DFT results

| formula | space group | case | theory | remark | result |
|---|---|---|---|---|---|
| 2×1-reconstructed Si(100) slab with both atoms of every dimer singly F-terminated | - | C atom (in C4H10Al; bonded to 3 H and C; one of 2 alike) of reacted AlEt3 (split into C4H10AlF (with F from the slab, on F) and C2H5 (on Si)), adsorption density 0.85 nm⁻² | r2SCAN on r2SCAN+rVV10 geometries | other products may be lower | Bader charge of C (ground state) 0.13 e; Bader charge of C (with the core hole, counting its charge) -1.06 e; adsorbate's gain of Bader electrons with the core hole (which overstates the charge transfer) 0.09; range of the initial-state C 1s shifts over the like atoms (highest less lowest) 0.08 eV |
| aminated (001)-oriented monoclinic HfO$_2$ with surface densities of 3.8 nm⁻² for bridging NH$_2$ and 3.8 nm⁻² for bridging OH | - | C atom (bonded to H and 2 C; one of 3 alike) of intact adsorbed pyridine, adsorption density 0.95 nm⁻² | r2SCAN on r2SCAN+rVV10 geometries | the surface is metastable, as it has a lower form | Bader charge of C (ground state) -0.04 e; range of the initial-state C 1s shifts over the like atoms (highest less lowest) 0.35 eV |
| pristine (10-10) facet of β-phase Si$_3$N$_4$ | - | C atom (in CH3; bonded to 3 H, and to Si of the surface; one of 2 alike) of reacted InMe3 (split into CH3In (on N) and 2 × CH3 (on Si)), adsorption density 0.76 nm⁻² | r2SCAN on r2SCAN+rVV10 geometries | other products may be lower | Bader charge of C (ground state) -0.73 e; Bader charge of C (with the core hole, counting its charge) -1.44 e; adsorbate's gain of Bader electrons with the core hole (which overstates the charge transfer) 0.22; range of the initial-state C 1s shifts over the like atoms (highest less lowest) 0.18 eV |
| 4H-SiC | P63mc | vanadium (V, which isn't a vacancy) on Si's site next to interstitial H, 4H polytype, charge +2, on the Si site with 4 C at 1.88 to 1.89 Å, atom: C with 1 H at 1.09 Å and 3 Si at 1.87 Å, 1.1 Å from the defect | DFT (r2SCAN) | - | Bader charge of C (ground state) -1.95 e; change in the Bader charge of C (from the perfect crystal) 0.78 e |
| clean (010) face of orthorhombic NiSi (Pnma, shortest axis b) | - | C atom (bonded to N and 3 C) of intact adsorbed tBuNH2, adsorption density 0.89 nm⁻² | r2SCAN on r2SCAN+rVV10 geometries | the thin slab distorts; the surface is metastable, as it has a lower form | Bader charge of C (ground state) 0.31 e |
| adsorbate-free Cu (111) facet | - | C atom (bonded to 3 H and C; one of 3 alike) of intact adsorbed tBuNHNH2, adsorption density 1.14 nm⁻² | r2SCAN on r2SCAN+rVV10 geometries | the hole is probably overscreened in this small cell | Bader charge of C (with the core hole, counting its charge) -1.12 e; adsorbate's gain of Bader electrons with the core hole (which overstates the charge transfer) 0.44 |
| bare Si0.5Ge0.5(100), with buckled dimers (p(2×2)) | - | C atom (in CH3; bonded to 3 H, and to Si of the surface) of reacted AlMe2(OiPr) (split into C4H10AlO (on Ge and Si) and CH3 (on Si)), coverage 0.82 per nm² | r2SCAN on r2SCAN+rVV10 geometries | one random arrangement of the alloy; other products may be lower | Bader charge of C (ground state) -0.70 e; Bader charge of C (with the core hole, counting its charge) -1.39 e; adsorbate's gain of Bader electrons with the core hole (which overstates the charge transfer) 0.25 |